Formula & Space group & Case & Method & Result \\
\hline
cubic pyrochlore calcium pyrotantalate & - & - & evGW0@PBEsol & calculated width of the largest electronic gap close to E$_F$ 4.555 eV; calculated energy gap between occupied and unoccupied states 4.555 eV \\
hexagonal cesium nickel bromide (CsNiBr$_3$) & P6$_3$/mmc & neutral vacancy on the Ni sublattice, simulation box of 30 atoms & DD-r²SCANH & calculated width of the largest electronic gap close to E$_F$ 3.500 eV; total magnetization of the cell 8 μB; max. atomic spin moment m$_s$ 1.660 μB \\
rhombohedral La$_2$PdZnO$_6$ & R-3 & Ga on the Zn site, site fraction 1/4 & HSE06 hybrid DFT & calculated width of the largest electronic gap close to E$_F$ 2.225 eV; calculated energy gap between occupied and unoccupied states 0.000 eV \\
monoclinic InGa$_5$Sb$_6$ & P2 & - & r²SCAN+D3(BJ) & calculated width of the largest electronic gap close to E$_F$ 0.360 eV; calculated energy gap between occupied and unoccupied states 0.360 eV \\